Calculations on a defect pair of Ti on the Mg site and Sc on the Mg site in magnesium monoxide (MgO) (in its lowest form at each charge) with DFT-r2SCAN (remark: not checked against measurements) yield a relaxation volume of the defect with charge 0 of 8.5 Å3.
Calculations on diffusion of the interstitial F in bulk θ-CuAl2 with RPBE (remark: the same calculation in r2SCAN missed its lab check) yield an E_mig of 0.27 eV.
With r2SCAN on HSE06 geometries, we obtain for a defect pair of Ti on the Zr site and Hf on the Zr site in monoclinic zirconium(IV) oxide (charge -2, spin 1, about C1 symmetry, nucleus: Hf with 7 O at 2.08 to 2.27 Å, part of the defect, 3.4 Å from the atom with the most spin) a Voronoi atomic spin population ρ of 0.012 electrons.
With r2SCAN+rVV10, we obtain for the band of the rock of SiH3 bonded to Si (2 modes per cell) at the reacting site after the step Si2H6(g) → Si2H5* + H* (at the two atoms of one dimer (bare Si and bare Si)) on 2×1 reconstruction of clean Si0.5Ge0.5(001) (2.5 nm² cell) (remark: the product may have lower forms) a harmonic frequency ω of the band's lowest-frequency mode of 498 cm^-1, an ω_harm (highest mode of the band) of 518 cm^-1, a harmonic vibrational frequency for an electric field normal to the surface of 498 cm^-1 and a harmonic frequency ω as probed by a surface-parallel IR field of 518 cm^-1.